Computed values

crystal & system & method & remark & ΔE vs. Pca2_1 [meV per formula unit] \\
\hline
non-polar orthorhombic (Pbcn) HfO2 with Se on 1.56% of the anion sites & stress-free, Hf32O63Se cell & HSE06 on r²SCAN+rVV10 geometries & not checked against measurements & -28.4 \\
strontium and niobium co-doped tetragonal-phase HfO$_2$ (P42/nmc), at 6.25% and 12.5% of cation sites, respectively & unstressed, disorder represented by a single Hf$_{26}$Nb$_4$Sr$_2$O$_{64}$ quasirandom cell & r²SCAN+rVV10 & this method missed its lab check; the tetragonal cell is distorted, and is tetragonal only on average & 25.9 \\